Simulation summary

| Crystal | Space group | Case | Method | Remark | Result |
|---|---|---|---|---|---|
| CsTlSnCl5Br | Imm2, #44 | - | HSE06 | without LO-TO splitting | ω_max(Γ) 302 1/cm |
| Pb2SeBr2 | R-3m, #166 | - | LDA | without LO-TO splitting | ω_max(Γ) 146 1/cm |
| Cs3KAu4 | Pm-3m, #221 | at the lattice parameters of Cs3RbAu4 | HSE06 | - | calculated E_g 2.16 eV |
| Pb2MgN6C6O6 | R-3 | - | MACE-MPA-0 (machine-learned potential) | without LO-TO splitting | ω_max(Γ) 1483 1/cm |